DFT results

## ordered GeS₀.₅Te₀.₅(010) surface (space group No. 11), 6.0 Å film
DFT-HSE06 results
mean distance to the nearest neighbour: 2.439 Å
distance between the film's outermost nuclei: 4.070 Å
shortest distance between two atoms: 2.174 Å

## MnCaOS(100) surface (space group No. 36), 7.5 Å film
DFT-HSE06 results
remark: not the ground state; doubtful: the cells may differ in a second way, such as a distortion that only some of them made, so their differences needn't come from the stated change
mean distance to the nearest neighbour: 2.160 Å
distance between the film's outermost nuclei: 7.316 Å
shortest distance between two atoms: 1.913 Å

## NbTaN(11-20) surface (space group No. 164), 9.3 Å film
DFT-r2SCAN results
mean distance to the nearest neighbour: 2.108 Å
distance between the film's outermost nuclei: 7.760 Å
shortest distance between two atoms: 2.043 Å

## Y3Co2Sn3 (space group C2/m), (010) surface, 4.3 Å film
DFT-r2SCAN results
mean distance to the nearest neighbour: 2.634 Å
distance between the film's outermost nuclei: 3.145 Å
shortest distance between two atoms: 2.489 Å